Simulation summary

- Ti2CSi MAX phase, Bi on the Si site, 1 of 8 replaced: DFT-LDA substitution energy 1.40 eV
- hexagonal WC (space group P-6m2), Ru substituting for W, 1 in 18: vdW-DF-cx (remark: doubtful: it includes the strain energy of another functional's geometry) substitution energy 1.24 eV
- AuAgF6 (space group P312, #149), Pd on the Ag site, 1 of 6 replaced: HSE06 hybrid DFT (remark: doubtful: the cell isn't fully relaxed) substitution energy -0.25 eV
- BaAg2Sb2 (space group Cmme, #67), Sr on the Ba site, 1 of 6 replaced: r2SCAN+SOC (remark: doubtful: it includes the strain energy of another functional's geometry) substitution energy 0.45 eV
- Ba3In2O5Se (space group P4/mmm, #123), P on the Se site, 1 of 4 replaced: r2SCAN+D3(BJ)-ATM substitution energy 3.25 eV
- InGa2As3 (space group P1, #1), Sn on the In site, 1 of 6 replaced: DFT (PBEsol) (remark: doubtful) substitution energy 0.51 eV
- In5Al2NP6 (space group P1, #1), Ge on the P site (site 3 of 6), 1 of 12 replaced: r2SCAN+D3(BJ)+SOC substitution energy 2.23 eV
- LN-type ZnSnO3, Be on the Zn site, 1 of 8 replaced: r2SCAN meta-GGA substitution energy -1.61 eV
- Ba2SrWO6 (space group C2/m, #12), P on the O site (5-fold site), 1 of 24 replaced: HSE06 hybrid DFT substitution energy 6.35 eV
- Ti6Ga2P (space group P-62m, #189), Al on the Ga site, 1 of 6 replaced: r2SCAN meta-GGA substitution energy 0.54 eV
- chalcopyrite AgInSe2, Ta on the Ag site, 1 of 8 replaced: SCAN+rVV10 (remark: doubtful: it includes the strain energy of another functional's geometry) substitution energy 2.44 eV
- Mo2Ga2C (space group P63/mmc), Ge substituting for Ga, 1 in 16: MACE-MPA-0 (machine-learned potential) substitution energy -0.01 eV
- CoSn2 (space group I4/mcm, #140), Pt on the Sn site, 1 of 16 replaced: SevenNet-l3i5 (machine-learned potential) substitution energy -0.28 eV
- Mg2YPt9 (space group P4/mmm, #123), Cd on the Mg site, 1 of 4 replaced: AM05 (remark: doubtful: it includes the strain energy of another functional's geometry) substitution energy 1.50 eV
- YSc2Al (space group P4mm, #99), Sn on the Al site, 1 of 8 replaced: r2SCAN meta-GGA substitution energy -0.48 eV
- TaGe2 (space group P3_212, #153), Si on the Ge site, 1 of 18 replaced: DFT (PBEsol) substitution energy -0.29 eV